{"compound": "monoclinic ZrO₂", "space_group": "P2₁/c", "system": "Si–Y defect pair (Si(Zr)–Y(Zr)), charge 0, spin 1/2, about C1 symmetry, nucleus: Zr with 7 O at 2.05 to 2.27 Å, 2.27 Å from the atom with the most spin", "method": "PBEsol on HSE06 geometries", "remark": "a lower, rearranged state exists; the isotropic part is numerically unsure by about 3 MHz; the isotropic part lacks core polarization", "isotropic component of the ⁹¹Zr hyperfine tensor [MHz]": 5.29}
{"compound": "alpha-Al₂O₃", "space_group": "R3̄c", "system": "La–Zr defect pair (La(Al)–Zr(Al)), charge 0, spin 1/2, about C3 symmetry, nucleus: Zr with 6 O at 2.08 to 2.13 Å, part of the defect and with the most spin", "method": "HSE", "remark": "hardly checked against measurements for such a metal; much of the isotropic part may be the PAW potential's error; the isotropic part is numerically unsure by about 3 MHz; the orbital term is left out, and may be large; the isotropic part lacks core polarization", "isotropic component of the ⁹¹Zr hyperfine tensor [MHz]": 73.9}
{"compound": "ordered Hf₀.₅Zr₀.₅O₂", "space_group": "Pc", "system": "Si–Sr defect pair (Si(Hf)–Sr(Hf)), polar orthorhombic phase, Hf and Zr in alternate (001) planes, charge -1, spin 1/2, about C1 symmetry, nucleus: Zr with 7 O at 2.06 to 2.34 Å, 2.15 Å from the atom with the most spin", "method": "HSE", "remark": "this charge is never the stable one; the isotropic part is numerically unsure by about 3 MHz; the isotropic part lacks core polarization", "isotropic component of the ⁹¹Zr hyperfine tensor [MHz]": 0.10}
{"compound": "beta-Ga2O3", "space_group": "C2/m", "system": "Zn on Ga's site next to Zr on Ga's site, charge +1, spin 1/2, on the Ga site with 4 O at a mean 1.84 Å and the Ga site with 6 O at a mean 2.00 Å, about C1 symmetry, nucleus: Zr with 6 O at 1.97 to 2.21 Å, part of the defect, 4.67 Å from the atom with the most spin", "method": "DD-PBE0 on HSE06 geometries", "remark": "the isotropic part is numerically unsure by about 3 MHz; the isotropic part lacks core polarization", "isotropic component of the ⁹¹Zr hyperfine tensor [MHz]": -0.01}